Simulation summary

BEEF-vdW gives CaAl3Au4 (P4/mmm) (on the lattice of CaMg3Au4) a N(E) within ~0.2 eV of EF of 0.394 states/eV per atom. OFR2 gives Ta2WTi (Fm-3m) (on the lattice of Ta2WRu) a N(E) within ~0.2 eV of EF of 1.371 states/eV per atom. r²SCAN+SOC predicts that AgGeSeS2 (C2/m) (+3% biaxial (001) strain at constant perpendicular cell length) has a N(E) within ~0.2 eV of EF of 0.634 states/eV per atom. hybrid DFT (HSE06) gives LiAgCu (Imm2) a N(E) within ~0.2 eV of EF of 0.238 states/eV per atom. HSE12s+SOC gives BaYSb (P4/nmm) (on the lattice of BaCaSb) a N(E) within ~0.2 eV of EF of 1.185 states/eV per atom. r²SCAN+rVV10 predicts that SrMgCu2Zn2 (P-3m1) has a N(E) within ~0.2 eV of EF of 0.439 states/eV per atom. BLYP gives PdSnSb (F-43m) a N(E) within ~0.2 eV of EF of 0.662 states/eV per atom and an average electron speed at the Fermi level of 7.086 10⁵ m/s. LDA+SOC gives TaNbMo2C2 (P3m1) a N(E) within ~0.2 eV of EF of 0.369 states/eV per atom.